DFT results

Formula & Symmetry & System & Method & Remark & Work function [eV] \\
\hline
(100) CuDyOSe surface & P4/nmm & d_slab = 3.8 Å & DFT-r2SCAN & not the ground state & 4.35 \\
(001) As3Ru surface & P-1 & d_slab = 11.6 Å & DFT-PBEsol & - & 4.79 \\
(100) BaGeIr surface & P4/nmm & d_slab = 4.2 Å & DFT-r2SCAN & doubtful & 2.56 \\
FeCo2Al3 & P4/mmm & (101) surface, 8.0 Å film & DFT-PBEsol & - & 4.27 \\
Pb3SeTe2 & Immm & (001) surface, 6.7 Å film & LAK & - & 4.68 \\
Fe4Ge2Y & - & slab cut parallel to the (100) plane, approx. thickness 7 Å, Pb instead of the outermost Ge & AM05 & - & 3.95 \\
(100) Al3V5 surface & I4/mmm & d_slab = 9.1 Å & r2SCAN+D3(BJ)-ATM & - & 4.51 \\
La8Al2Ge & C2/m & (010) surface, 7.8 Å film & DFT-r2SCAN & - & 3.11 \\
CSe2TaV & P3m1 & 2D form, N = 2 layers & rVV10 & doubtful & 4.92 \\
MgTi4N5 & Immm & (010) surface, 8.4 Å film & r2SCAN+rVV10 & - & 2.79 \\
(100) AgSn surface & I4/m & d_slab = 15.9 Å & DFT-PBEsol & - & 4.26 \\
AuAsTe & Pnma & (110) surface, 8.5 Å film & DFT-HSE06 & doubtful: this k-mesh is coarse for a metal & 5.18 \\